Compound & Space group & System & Functional & Reduction limit V$_{red}$ (vs. Li) [V] & First-step Li uptake capacity [mAh/g] & Oxidative decomposition voltage relative to lithium metal [V] & Specific capacity for lithium removal in the first oxidation step [mAh/g] \\
\hline
triclinic Li$_{3}$Cr$_{2}$O$_{5}$ & #1 & metal: Li & r2SCAN+U & 2.22 & 131 & 2.83 & 65 \\